At the GGA-PBEsol level, the (101) surface of La2Hf2O5Se2 in I4/mmm (8.0 Å thick film) shows a surface formation energy of 0.9 J m-2. At the MS2 level, the (100) surface of MgCdTe2 in Pmn21 (11.4 Å film) (remark: doubtful: it includes the strain energy of another functional's geometry) shows a surface formation energy of 0.3 J m-2. At the r²SCAN level, the (100) surface of ZrV2B2 in I4/mmm (8.5 Å thick film) (remark: doubtful: it includes the strain energy of another functional's geometry) shows a surface formation energy of 3.2 J m-2. At the SevenNet-0 (machine-learned potential) level, the (110) surface of V2Pd5 in C2/c (8.7 Å thick film) shows a surface formation energy of 1.5 J m-2. At the HSE level, the (010) surface of Sc3CoAg2 in Cmmm (20.5 Å thick film) (remark: doubtful: it includes the strain energy of another functional's geometry) shows a surface formation energy of 1.4 J m-2. According to r2SCAN+D3(BJ), the (100) surface of Cd3Hg2S4Se in I-4m2 (4.2 Å thick film) (remark: doubtful: it includes the strain energy of another functional's geometry) has a surface formation energy of 0.4 J m-2. At the GGA-PBEsol level, the (110) surface of Ba3Zn2Ge4 in C2/m (8.2 Å thick film) shows a surface formation energy of 0.7 J m-2. According to r2SCAN+rVV10, the (010) surface of LaCuO3 in Ama2 (19.0 Å thick film) has a surface formation energy of 1.2 J m-2. At the PET-OMat-S (machine-learned potential) level, the (110) surface of Au4Ag3Al in P4/mmm (6.3 Å film) shows a surface formation energy of 0.8 J m-2. According to BEEF-vdW, the (110) surface of Ta5Pt in C2/m (6.3 Å film) (remark: doubtful: it includes the strain energy of another functional's geometry) has a surface formation energy of 2.8 J m-2. According to LDA, the (110) surface of TiIr8 in I4/mmm (23.0 Å film) (remark: doubtful: it includes the strain energy of another functional's geometry) has a surface formation energy of 3.8 J m-2. According to GGA-PBEsol, the (110) surface of CrFeCoGa in F-43m (8.0 Å film) (remark: doubtful) has a surface formation energy of 2.3 J m-2. At the r2SCAN+SOC level, the (110) surface of Ta2WMo3N4 in P4mm (4.2 Å thick film) (remark: doubtful: it includes the strain energy of another functional's geometry) shows a surface formation energy of 2.2 J m-2. According to GGA-PBEsol, the (010) surface of Y5HfP6 in C2/m (5.9 Å thick film) has a surface formation energy of 1.7 J m-2. According to r²SCAN, the (100) surface of Mg3ZnO4 in Imm2 (7.0 Å thick film) has a surface formation energy of 1.3 J m-2. According to r2SCAN+D3(BJ)-ATM, the (100) surface of TiV5 in Cmmm (10.8 Å thick film) has a surface formation energy of 2.8 J m-2. At the HSE level, the (001) surface of ZrPdIn2 in Cmcm (6.9 Å thick film) (remark: doubtful: it includes the strain energy of another functional's geometry) shows a surface formation energy of 1.5 J m-2. According to r²SCAN, the (100) surface of Ni7As2Te in I4/mmm (3.8 Å thick film) has a surface formation energy of 1.2 J m-2. According to LDA, the (101) surface of CaLa2O2 in I4/mmm (12.0 Å thick film) has a surface formation energy of 0.7 J m-2. According to r²SCAN, the (110) surface of Co3Al2Si in P4/mmm (7.9 Å thick film) has a surface formation energy of 2.0 J m-2. At the GGA-PBEsol level, the (100) surface of Ag2TeI4 in I4/m (8.0 Å thick film) shows a surface formation energy of 0.2 J m-2. According to GGA-PBEsol, the (100) surface of NbWMo4 in Cmm2 (6.3 Å thick film) has a surface formation energy of 3.6 J m-2. At the r²SCAN level, the (100) surface of In4GaN5 in Imm2 (5.2 Å thick film) shows a surface formation energy of 1.6 J m-2. At the HSE level, the (110) surface of HfZr2NbN4 in P4/mmm (6.7 Å thick film) (remark: doubtful: it includes the strain energy of another functional's geometry) shows a surface formation energy of 1.5 J m-2. According to SevenNet-l3i5 (machine-learned potential), the (101) surface of NbV4Mn5 in P4/mmm (5.6 Å film) has a surface formation energy of 2.9 J m-2. According to r²SCAN, the (100) surface of In3Al2Sb5 in I-4m2 (6.8 Å thick film) has a surface formation energy of 0.5 J m-2. At the HSE level, the (101) surface of Sr4IrAu in P4/mmm (12.7 Å thick film) (remark: doubtful: it includes the strain energy of another functional's geometry) shows a surface formation energy of 0.4 J m-2. At the BEEF-vdW level, the (101) surface of IrNiSn4 in P4/mmm (14.5 Å thick film) (remark: doubtful: it includes the strain energy of another functional's geometry) shows a surface formation energy of 0.6 J m-2. According to HSE, the (010) surface of TaMoN in Cm (5.9 Å thick film) (remark: doubtful: it includes the strain energy of another functional's geometry) has a surface formation energy of 2.6 J m-2. At the optB86b-vdW level, the (11-20) surface of SrIrZnSn in R3m (8.8 Å thick film) (remark: doubtful: it includes the strain energy of another functional's geometry) shows a surface formation energy of 1.0 J m-2. According to r²SCAN, the (010) surface of LaCO in C2/m (4.0 Å thick film) has a surface formation energy of 0.8 J m-2. According to PET-MAD-S 1.6 (machine-learned potential), the (001) surface of Nb5Se4 in I4/m (6.8 Å thick film) has a surface formation energy of 1.4 J m-2.